Computed values

At the GGA-PBEsol level, rhombohedral Nb₄Ru [R-3m] shows a formation energy of -0.2 eV/atom.

According to HSE, NiAs-type MgTe(11-20) (slab thickness = 10.5 Å) has a calculated band gap of 1.8 eV. As measured, bulk MgTe (phase not stated) has a band gap of 3.49 eV.

At the LDA level, a sheet of Hf2TaSe3Te3 [Cm] (1 layer) shows a work function of 4.9 eV.

According to vdW-DF-cx, a neutral platinum monovacancy (VPt) in tetragonal Pt₂CuZn [P4/mmm] (32-atom host supercell) has a density of states within about 0.4 eV of the Fermi level of 0.537 states/eV per atom.

According to r²SCAN, copper substituting for cobalt (CuCo) (next to 6 Co, 3 Rh and 3 Ru) in trigonal Ru₅Rh₃Co₄ [P3m1] (Cu doping level: 25%) has a density of states within about 0.4 eV of the Fermi level of 0.971 states/eV per atom, a spin polarisation near the Fermi level of -13.69 %, a net spin moment of the cell of 5.878 μB and a largest spin moment on one atom of 2.059 μB.

At the LAK level, SiC [P3m1] shows an onset of strong absorption (10 per μm) of 5.511 eV, a reflectance at 589 nm of 18.77 %, a refractive index at 589 nm of 2.529, an extinction coefficient at 589 nm of 0.000, a refractive index at 193 nm of 3.767 and an extinction coefficient at 193 nm of 0.715. Experimentally, SiC (trigonal) has a refractive index of 2.654 (293 K).

At the MACE-MPA-0+D3(BJ) (machine-learned potential) level, monoclinic ordered YAl₀.₅Ga₀.₅O₃ [P2₁/c] shows a transverse speed of sound in a polycrystal of 4.178 km/s and an elastic Debye temperature of 628.3 K.

At the MACE-MPA-0+D3(BJ) (machine-learned potential) level, cubic Ti₄FeRu₃Al₈ [P-43m] shows a volume of 14 Å³/atom.

At the HISS level, tetragonal Hf₈Sn(110) [I4/mmm] (slab thickness = 13.4 Å) shows a calculated band gap of 0.0 eV.

At the r2SCAN+rVV10 level, Ge2Se3 [C2/m] shows a calculated band gap of 0.0 eV. When Ge2Se3 (amorphous) is measured, the optical gap is 1.8 eV.

According to HISS, a neutral Sb-on-As antisite (site 2 of 2) in InAl4As2Sb3 [Cm] (30-atom cell) has a calculated widest gap near the Fermi level of 1.745 eV and a calculated gap between filled and empty levels of 1.745 eV.

At the LDA level, orthorhombic Cs₂AgAuBr₅Cl [Fmm2] (remark: doubtful: it includes the strain energy of another functional's geometry) shows an energy of mixing from Cs2AgAuCl6 and Cs2AgAuBr6 in the I4/mmm structure of 3.74 meV/atom.

At the r²SCAN level, a neutral Mg vacancy (next to 1 Ir, 3 Mg and 3 Pd) in Mg6IrPd2 [P-3m1] (36-atom cell, from the pure elements) shows a formation energy of 0.8 eV.

At the r2SCAN+rVV10 level, W substituting for Ge in pyrite-type GeN2 [Pa-3] (1 in 8) shows a net spin moment of the cell of 2 μB and a largest spin moment on one atom of 1.082 μB.

According to GGA-PBEsol, monoclinic CsRb₃RhO₄ [Cm] has a formation energy of -1.2 eV/atom.

At the LDA level, tetragonal Cs₂GeCl₅Br(100) [I4mm] (slab thickness = 3.7 Å) shows an ionization potential of 6.5 eV.